DFT results

Compound; Space group; Functional; Electronic density of states near the Fermi level (within about 0.2 eV) [states/eV per atom]; Spin polarization near the Fermi level [%]
FeVSb; P6_3/mmc, #194; HISS; 0.213; 11.89